formula & symmetry & case & functional & remark & result \\
\hline
rocksalt MgO/ZnO (111) superlattice & - & (m, n) = (3, 1) cation planes, stress σ = 0, SG R$\bar{3}$m, pc axes a ≤ b ≤ c & DFT (LDA) & the same calculation in r2SCAN+rVV10 missed its lab check & ω$_{soft}$ (E ∥ a) 128 cm-1; frequency of the soft mode polarized along b 128 cm-1; frequency of the c-polarised soft phonon 128 cm-1; soft-mode dielectric strength normalised to the sum over all polar phonons (E ∥ a) 0.12; fractional soft-mode contribution to ε$_{ion}$ along b 0.12; fractional soft-mode contribution to ε$_{ion}$ along c 0.12 \\
α-aluminium oxide & - & Be-for-Al substitution ($\mathrm{Be_{Al}}$), charge +1, spin 1, about C1 symmetry, nucleus: O with 4 Al at 1.88 to 2.02 Å, 2.45 Å from the atom with the most spin & DD-PBE0 on HSE06 geometries & - & a$_{iso}$(¹⁷O) -12.2 MHz; axial component of the ¹⁷O hyperfine tensor, (A∥ − A$_{iso}$)/2 -11.2 MHz; ¹⁷O nuclear quadrupole coupling e²Qq/h -0.95 MHz; atomic spin population (Voronoi partitioning) 0.125 electrons \\
rutile TiO2 & P42/mnm & F on O's site next to F on O's site, charge +1, spin 1/2, about C1 symmetry, nucleus: F with 3 Ti at 2.12 to 2.14 Å, part of the defect, 6.78 Å from the atom with the most spin & PBEsol on HSE06 geometries & this charge is never the stable one; in a test radical the isotropic part was over 25% off the all-electron value & isotropic part of the fluorine-19 hyperfine coupling -0.30 MHz; ¹⁹F dipolar hyperfine coupling T (A∥ = A$_{iso}$ + 2T) 0.12 MHz \\
6-layer WSe$_{2}$ stacked as AbA BcB CaC AbA BcB AbA (anion sites upper case, cation sites lower case) & - & stacking written from the bottom layer up, anion sites capitalized & r2SCAN+rVV10 & not checked against measurements & V_2 − V_1 (mean electrostatic potential at each layer's atoms, layers numbered from the bottom) -40.1 mV; Δn$_{e}$ transferred upwards from layer 1 to layer 2 1.34 ×10¹² cm⁻²; V_3 − V_2 (mean electrostatic potential at each layer's atoms, layers numbered from the bottom) -48.6 mV; Δn$_{e}$ transferred upwards from layer 2 to layer 3 1.45 ×10¹² cm⁻²; V_4 − V_3 (mean electrostatic potential at each layer's atoms, layers numbered from the bottom) -49.0 mV; Δn$_{e}$ transferred upwards from layer 3 to layer 4 1.45 ×10¹² cm⁻² \\